Calculated properties

Formula; Symmetry; Case; Functional; Result
PdMoTi2; P4/mmm; -; PET-MAD-S 1.6 (machine-learned potential); bulk modulus 157 GPa
Cu3Mg3Ge; R-3m; -; mBEEF; energy of formation 0.0 eV per atom
RbAlO2; I-42d; -; DFT-LDA; calculated band gap 3.8 eV
Pt5Ta; Cmmm; under an applied pressure of 2 GPa; r2SCAN meta-GGA; volume 15 Å³ per atom
CuBiO4; Cmmm; -0.5% (001) biaxial strain; r2SCAN meta-GGA; lowest optical phonon at the zone centre (negative if imaginary) 120.3 cm⁻¹
Pd2Cl5F3; Cm; -; DFT (PBEsol); volume 19 Å³ per atom
Hf2SnS4Se2; Cm; -; rVV10; energy of formation -1.1 eV per atom
RhIr2V; P4/mmm; -; DFT (PBEsol); "density of states within about 0.2 eV of the Fermi level 0.538 states/eV per atom; mean Fermi velocity 4.881 10⁵ m/s; shear modulus (Hill average) 217.7 GPa; Young's modulus (Hill average) 536.3 GPa; elastic constant C11 556.2 GPa; elastic constant C12 217.3 GPa"